Relaxed structures from a DFT study of the aqueous cleavage of the Ga-N bond of Ga(OH)2(H2O)-NHGa(OH)2(H2O) (a cluster model of GaN) by HCl; 3 further explicit waters, its parts already together

They can include metastable forms and fragments. Learned potentials proposed many of the starting structures.

The reactants' complex (1 Cl, 2 Ga, 16 H, 1 N and 9 O atoms, singlet), relaxed in B3LYP-D4 in a continuum of water:
29
pbc="F F F"
O 0.613 -2.228 1.308
Ga -0.94 -0.949 0.71
O -2.192 -1.974 1.572
O -2.486 0.27 0.071
N 0.103 0.586 1.322
Ga 1.018 1.665 -0.08
O 0.372 3.405 0.009
O 0.425 1.01 -1.741
O 2.837 1.513 0.103
Cl 3.422 -1.657 0.269
O -0.554 -1.259 -1.165
O -2.253 2.872 -0.141
O 1.398 -2.939 -1.746
H 1.539 -2.022 0.99
H -1.787 -2.69 2.082
H -3.303 0.127 0.574
H -0.218 1.606 -2.153
H 0.807 0.277 2
H 0.628 3.856 0.828
H -2.372 1.271 -0.021
H -0.517 1.221 1.835
H 3.087 0.567 0.16
H -0.198 -0.361 -1.532
H 0.162 -1.937 -1.368
H -2.566 3.185 -1.004
H 0.462 -3.164 1.093
H -1.299 3.159 -0.084
H 2.147 -2.57 -1.219
H 1.666 -2.839 -2.673
